{"formula": "MgZn4O5", "sg": "#119", "case": "uniaxially strained by -1.5% along [001]", "xc": "rigid-ion Morse (force field)", "energy relative to the unstrained cell [meV/atom]": 0.321, "uniaxial stress, positive in tension [GPa]": -0.556}
{"formula": "In4N3Cl3", "sg": "Cm", "case": "+1% biaxial strain in the (001) plane", "xc": "PET-MAD-S 1.6+D3(BJ) (machine-learned potential)", "energy relative to the unstrained cell [meV/atom]": 1.208, "mean in-plane stress, positive in tension [GPa]": 0.962}
{"formula": "MoS2", "case": "sheet, +1.6% biaxial strain in its plane", "xc": "PBEsol", "energy relative to the unstrained cell [meV/atom]": 7.134, "mean in-plane stress, positive in tension [N/m]": 2.611}
{"formula": "TaNbCo6", "sg": "P-6m2", "case": "+2.4% biaxial strain in the (0001) plane", "xc": "PET-MAD-S 1.6 (machine-learned potential)", "energy relative to the unstrained cell [meV/atom]": 18.43, "mean in-plane stress, positive in tension [GPa]": 10.04}
{"formula": "SnSi3C4", "sg": "#156", "case": "(0001)-plane biaxial strain: +3%, cell clamped out of plane", "xc": "GFN1-xTB (tight binding)", "energy relative to the unstrained cell [meV/atom]": 31.94, "mean in-plane stress, positive in tension [GPa]": 13.51}
{"formula": "CoNiCu2", "sg": "#156", "case": "-2.4% (0001) biaxial strain", "xc": "PET-OMat-S (machine-learned potential)", "energy relative to the unstrained cell [meV/atom]": 15.73, "mean in-plane stress, positive in tension [GPa]": -9.857}
{"formula": "CoPd3Cu2Sn6", "sg": "#164", "case": "ε = -3% along [0001], all other strain components zero", "xc": "PBEsol", "energy relative to the unstrained cell [meV/atom]": 10.31, "uniaxial stress, positive in tension [GPa]": -6.469}
{"formula": "RhCu3", "sg": "#65", "case": "+1.5% (001) biaxial strain", "xc": "PET-OMAD-S (machine-learned potential)", "energy relative to the unstrained cell [meV/atom]": 4.481, "mean in-plane stress, positive in tension [GPa]": 3.932}
{"formula": "SnPbSi2Ge4", "sg": "#82", "case": "-1% (001) biaxial strain", "xc": "PBEsol", "energy relative to the unstrained cell [meV/atom]": 1.741, "mean in-plane stress, positive in tension [GPa]": -1.095}
{"formula": "Zr3TiPt4Si4", "sg": "#6", "case": "+1% (001) biaxial strain", "xc": "PET-MAD-S 1.6 (machine-learned potential)", "energy relative to the unstrained cell [meV/atom]": 2.900, "mean in-plane stress, positive in tension [GPa]": 2.855}
{"formula": "SrAg4PSb", "sg": "#160", "case": "-1% (0001) biaxial strain", "xc": "PET-OMat-S (machine-learned potential)", "energy relative to the unstrained cell [meV/atom]": 1.898, "mean in-plane stress, positive in tension [GPa]": -1.388}
{"formula": "berlinite (aluminium orthophosphate)", "case": "-2.4% (11-20) biaxial strain", "xc": "r2SCAN", "energy relative to the unstrained cell [meV/atom]": 5.043, "mean in-plane stress, positive in tension [GPa]": -2.225}
{"formula": "In3Ga2P4As", "sg": "#160", "case": "uniaxially strained by +0.75% along [0001]", "xc": "SevenNet-0 (machine-learned potential)", "energy relative to the unstrained cell [meV/atom]": 0.333, "uniaxial stress, positive in tension [GPa]": 0.568}
{"formula": "magnesium silicon nitride", "sg": "#160", "case": "(0001)-plane biaxial strain: +3%, cell clamped out of plane", "xc": "PET-OMat-S+D3(BJ) (machine-learned potential)", "energy relative to the unstrained cell [meV/atom]": 23.26, "mean in-plane stress, positive in tension [GPa]": 10.71}
{"formula": "Hf3Nb2O10", "sg": "#139", "case": "+1.2% (001) biaxial strain", "xc": "PET-MAD-S 1.6 (machine-learned potential)", "energy relative to the unstrained cell [meV/atom]": 5.959, "mean in-plane stress, positive in tension [GPa]": 7.405}
{"formula": "ZrTi3N4", "sg": "#221", "case": "uniaxially strained by +2% along [001]", "xc": "GFN1-xTB (tight binding)", "energy relative to the unstrained cell [meV/atom]": 4.022, "uniaxial stress, positive in tension [GPa]": 6.126}
{"formula": "CdHgTe2", "sg": "#156", "case": "shear strain of +1.8% between the [11-20] and [1-100] directions", "xc": "Stillinger-Weber (force field)", "energy relative to the unstrained cell [meV/atom]": 0.594, "shear stress [GPa]": 0.311}
{"formula": "Fe2Ni", "sg": "#164", "case": "(10-10)-plane biaxial strain: +1.5%, cell clamped out of plane", "xc": "PBEsol", "remark": "doubtful", "energy relative to the unstrained cell [meV/atom]": 6.141}
{"formula": "SnGeO4", "sg": "#65", "case": "uniaxially strained by +1.5% along [100]", "xc": "LDA", "energy relative to the unstrained cell [meV/atom]": 2.695, "uniaxial stress, positive in tension [GPa]": 5.410}
{"formula": "GeSSe", "case": "sheet, +4% biaxial strain in its plane", "xc": "WC", "remark": "doubtful: it includes the strain energy of another functional's geometry", "energy relative to the unstrained cell [meV/atom]": 41.32}
{"formula": "MgZn5O6", "sg": "#146", "case": "+2% (0001) biaxial strain", "xc": "rigid-ion Morse (force field)", "energy relative to the unstrained cell [meV/atom]": 4.382, "mean in-plane stress, positive in tension [GPa]": 2.776}
{"formula": "Zr6CN3", "sg": "#146", "case": "uniaxially strained by +2.25% along [0001]", "xc": "PET-MAD-S 1.6 (machine-learned potential)", "energy relative to the unstrained cell [meV/atom]": 6.175, "uniaxial stress, positive in tension [GPa]": 6.056}
{"formula": "Ba2LaNbS6", "sg": "C2/m", "case": "-0.8% biaxial strain in the (001) plane", "xc": "PET-OMAD-S (machine-learned potential)", "energy relative to the unstrained cell [meV/atom]": 0.499, "mean in-plane stress, positive in tension [GPa]": -0.389}
{"formula": "HgAs2O6", "sg": "P-31m", "case": "+0.75% biaxial strain in the (0001) plane", "xc": "PET-OMat-S (machine-learned potential)", "energy relative to the unstrained cell [meV/atom]": 1.435, "mean in-plane stress, positive in tension [GPa]": 2.520}